Simulation summary

CeIrSn3 (space group I4mm), on the lattice of CeIrGe3 by MS1 → magnetic moment 0.19 Bohr magnetons per atom
monoclinic Na2 O4 Sc1 Ti1 (space group P2/m), (001) in-plane biaxial strain of +0.8% by HSE06 → magnetic moment 0.12 Bohr magnetons per atom
tetragonal Cr3 Hf1 N2 (space group P4mm) by PBEsol (remark: doubtful) → magnetic moment 0.42 Bohr magnetons per atom
triclinic Cu1 Mn1 O2 (space group P-1) by r2SCAN+rVV10 → magnetic moment 0.00 Bohr magnetons per atom
monoclinic Ir1 La2 O6 Zn1 (space group P21/c), external pressure of 7.5 GPa by OFR2 → magnetic moment 0.10 Bohr magnetons per atom
full-Heusler MnIr2Si by OFR2 → magnetic moment 1.25 Bohr magnetons per atom
tetragonal Fe2 Mg4 Rh8 Ta1 Zr1 (space group I4/mmm) by MS-B86bl → magnetic moment 0.56 Bohr magnetons per atom
D019 Fe3Ge (space group P63/mmc), (0001) in-plane biaxial strain of -3.6% by LDA → magnetic moment 1.19 Bohr magnetons per atom [measured: unstrained Fe3Ge (hexagonal D0_19 (ε), P63/mmc): saturation moment per atom = 1.65 μB (0 K)]
orthorhombic Fe6 Ge6 Mn1 (space group Immm) by PBEsol → magnetic moment 0.95 Bohr magnetons per atom
cubic Al1 Fe1 Ru2 (space group Fm-3m), parallel spin configuration by WC → magnetic moment 0.77 Bohr magnetons per atom
MnRuBr6 (space group C2/m), -2.4% biaxial strain in the (010) plane by LDA → magnetic moment 0.71 Bohr magnetons per atom
tetragonal Co1 Ta4 W5 (space group P4/mmm) by r²SCAN → magnetic moment 0.20 Bohr magnetons per atom
γ-Na2UF6 by HSE06 → magnetic moment 0.22 Bohr magnetons per atom
orthorhombic Fe5 Pb1 (space group Cmmm) by WC → magnetic moment 2.07 Bohr magnetons per atom
V2MnPd9 (space group P4/mmm) by LDA → magnetic moment 0.47 Bohr magnetons per atom
cubic Au1 Mn4 Tb1 (space group F-43m) by PBEsol (remark: not the ground state) → magnetic moment 2.15 Bohr magnetons per atom
rhombohedral Cu1 F6 Sr1 (space group R-3m) by PBEsol (remark: doubtful) → magnetic moment 0.12 Bohr magnetons per atom
CoPd4 (space group I4/mmm), spins up-up-down by LDA → magnetic moment 0.22 Bohr magnetons per atom
tetragonal Fe1 Ni3 (space group I4/mmm) by HSEsol → magnetic moment 1.37 Bohr magnetons per atom [measured: Fe1 Ni3 (Cu3Au type, Pm-3m): saturation moment per atom = 1.2 μB (0 K, ordered state)]
orthorhombic Co3 Fe1 Pd3 (space group Imm2), external pressure of 8 GPa by v2-sregTM → magnetic moment 1.30 Bohr magnetons per atom
tetragonal Cs2 F4 Mn1 (space group I4/mmm) by r2SCAN0 → magnetic moment 0.71 Bohr magnetons per atom
tetragonal Hf1 S4 V1 (space group I-4), spins antiparallel between neighbouring (101) planes by HSE06 → magnetic moment 0.00 Bohr magnetons per atom
rhombohedral Cr2 Cu1 O6 Sn1 (space group R3) by TPSS (remark: doubtful: the cells may be in different spin or electronic states, so their differences needn't come from the stated change) → magnetic moment 0.61 Bohr magnetons per atom
monoclinic O2 Rb1 Ru1 (space group C2/c), external pressure of 1.5 GPa by PBEsol → magnetic moment 0.25 Bohr magnetons per atom
monoclinic Au1 Ni1 O2 (space group C2/c) by MS-PBEl → magnetic moment 0.33 Bohr magnetons per atom
tetragonal Cr2 Ge2 Zr1 (space group I4/mmm), external pressure of 7.5 GPa by optB86b-vdW → magnetic moment 0.00 Bohr magnetons per atom
monoclinic Co1 O4 Pt3 (space group Cc) by PBE+U → magnetic moment 0.36 Bohr magnetons per atom
MnRhAs (space group P-62m), spins up-up-down by r²SCAN → magnetic moment 0.43 Bohr magnetons per atom
orthorhombic Ni1 O6 Ta2 (space group Cmmm) by PBE0 (remark: not the ground state) → magnetic moment 0.22 Bohr magnetons per atom
tetragonal Cu3 Mn1 Zn4 (space group P4/mmm), (100) in-plane biaxial strain of +1.5% by r²SCAN → magnetic moment 0.47 Bohr magnetons per atom
tetragonal Cu2 Ga1 Mn1 Se4 (space group I-42m) by PBEsol → magnetic moment 0.50 Bohr magnetons per atom
monoclinic Cr2 Mn1 Mo1 O8 (space group Cm) by PBEsol → magnetic moment 0.61 Bohr magnetons per atom